{"compound": "bixbyite In2O3", "space_group": "Ia-3", "system": "Fe on In's site, charge +1, spin 2, on the In site with 6 O at a mean 2.19 Å, about C2 symmetry, nucleus: In with 6 O at 2.16 to 2.32 Å, 3.81 Å from the atom with the most spin, mean of 2 alike", "method": "PBEsol on HSE06 geometries", "remark": "the isotropic part lacks core polarization", "Fermi contact hyperfine parameter a of ¹¹⁵In [MHz]": 7.06, "¹¹⁵In anisotropic HF coupling A_aniso (A∥ = A_iso + 2A_aniso) [MHz]": 0.72}